DFT results

| compound | symmetry | system | method | remark | result |
|---|---|---|---|---|---|
| gas-phase reaction [PbH2]2 → 2 PbH2 | - | - | r²SCAN-D4//PBE0-D3(BJ) | not checked against measurements | dissociation enthalpy at 298 K 151.1 kJ/mol |
| CoOF⁺ + F + 2e⁻ channel in electron ionization of gaseous CoOF₂ | - | - | r²SCAN-D4//ωB97X-D3(BJ) | not checked against measurements; a ground state's spin is unsure | thermochemical threshold energy at 0 K 14.58 eV |
| gallium phosphide | F4̄3m | V_P at the (110) APB, after sliding sideways from the ideal structure, charge +1 | PBEsol on rescaled r²SCAN geometries (VASP) | not checked against measurements; the reference site may not be converged | segregation energy (on the site nearest the fault plane, negative if bound) -0.661 eV |
| (0001) face of bare cobalt | - | ordered monolayer of the phosphonic acid C2H7O3P (R-PO(OH)2 → RPO3H* + ½ H2, R = ethyl) | optB88-vdW on rev-vdW-DF2 geometries | this kind of calculation missed its lab check | packing density with the lowest energy per molecule (out of 3.17, 3.81 and 4.76) 4.76 molecules/nm² |
| D023 Al3Zr(114) / 2.6 O atoms per nm² / D023 Al3Zr(114) junction | - | listed from the bottom up, close-packed rows parallel, the two leads aligned | r2SCAN meta-GGA | this method missed its lab check; an idealized interface | work of separation (at the weakest cut) 2.39 J/m² |
| the gas-phase dissociation PbF3⁺ → PbF2 + F⁺ | - | - | ωB97M-V//ωB97X-D3(BJ) | not checked against measurements | dissociation energy at 0 K 7.99 eV |
| tungsten carbide | P6̄m2 | O randomly substituted for C, 5.9 per 100 lattice sites, or 12% of the C sites | r²SCAN on PBEsol geometries | - | rough share of the projected density of states at the Fermi level (on W) 97 %; rough share of the projected density of states at the Fermi level (on C) 1 %; rough share of the projected density of states at the Fermi level (on O) 2 % |
| gaseous AlBr3(CO) | - | - | PBE0-D3(BJ) | - | dipole moment 2.69 D; HOMO energy -8.32 eV; calculated HOMO-LUMO gap 5.54 eV; zero-point energy 29.0 kJ/mol; standard entropy at 298 K 405 J/(mol K); harmonic wavenumber of the strongest infrared band 482 cm-1 |
| gas-phase oxidative-addition pathway from Ir(CH₂CHCH₂)(CO)₃ + NH₃ to IrH(CH₂CHCH₂)(NH₂)(CO)₃ | - | - | PW6B95-D3(BJ)//ωB97X-D3(BJ) | the same calculation in ωB97M-V missed its lab check on transition metals' reaction enthalpies | reaction enthalpy at 298 K 104.3 kJ/mol |
| clean TiN(100) surface | - | C atom (bonded to 3 H and C; one of 2 alike) of intact adsorbed acetone, coverage 0.86 per nm² | r²SCAN on r²SCAN+rVV10 geometries | - | Bader charge of C (ground state) 0.01 e |
| MoF6 adsorbed on hydroxylated monoclinic HfO2(-111), with 2.3 terminal OH and 2.3 bridging OH per nm² | - | coverage 0.76 per nm², intact | HSE06-D3//r²SCAN+rVV10 | not checked against measurements; partly dissociated, with a bond stretched by over 18% | adsorption energy (negative if bound) -2.52 eV |
| the gas-phase dissociation Zr(NH2)(NMe2)⁻ → Zr(NMe2) + NH2⁻ | - | - | ωB97M-V//ωB97X-D3(BJ) | not checked against measurements; a ground state's spin is unsure | dissociation energy at 0 K 4.03 eV |